DFT results

We ran r²SCAN on Al₂GaTi₃ (space group P3̄m1) and found that its density is 4.63 g/cm³, its E_compound − E_competing phases is 156 meV atom⁻¹, its cohesive energy is 4.34 eV atom⁻¹ and its Fermi-level density of states is 0.65 per eV per atom. Experiment gives Mg2Si (Fm-3m) a density of 2 g/cm³ (300 K, X-ray). We ran r2SCAN+rVV10 on antifluorite Mg₂Si and found that its density is 2.02 g/cm³, its E_compound − E_competing phases is -79 meV atom⁻¹ and its cohesive energy is 3.02 eV atom⁻¹. We ran HSE on MgCd4O5 (space group I-4) and found that its calculated minimum direct energy gap is 1.63 eV. When Al₈Ga₇Ag₁₆BSe₃₂ (space group I4̄) is calculated with HSEsol, the calculated electronic band gap E_g with SOC included is 1.80 eV, the density is 5.44 g/cm³ and the E_compound − E_competing phases is 6 meV atom⁻¹. We ran r2SCAN+U+rVV10 on Ni₃Na₂O₅ (space group P1̄) and found that its heat of formation is -1.32 eV atom⁻¹. When CoCe₂Sb₄ (space group P4̄m2) is calculated with r2SCAN+rVV10, the heat of formation is -0.80 eV atom⁻¹. When a (001) slab of Ga₉Ni₂Ca₃ (space group Immm) (no spin) is calculated with r²SCAN, the electron work function is 3.34 eV. We ran a hydrogen-like model (on r2SCAN's band mass) on tin at the cadmium position (Sn_Cd) in Cd₂OTe (space group I4̄2d) (remark: a hydrogen-like estimate) and found that its HSE06 donor ionization energy is 0.00 eV and its HSE06 depth of the defect's deepest level from the nearer band edge is 0.02 eV. We ran r²SCAN on the phosphorus interstitial (Pᵢ) in K₂Cs₂TeO₅ (space group P4₂/mnm) (remark: with the framework broken) and found that its single-atom phosphorus binding energy in the host is 2.91 eV. In experiments on TlCu2Te2 (I4/mmm), the formation enthalpy is -94.3 kJ/mol (298 K, EMF). When TlCu2Te2 (space group I4/mmm) is calculated with r2SCAN+rVV10, the heat of formation is -0.18 eV atom⁻¹. When a neutral oxygen vacancy defect (v_O) in IrBa₂O₅ (space group Pnma) (O-rich) is calculated with r²SCAN, the energy of formation is 2.42 eV. We ran r²SCAN on RbGdPdO3 (space group C2/m) and found that its heat of formation is -2.15 eV atom⁻¹.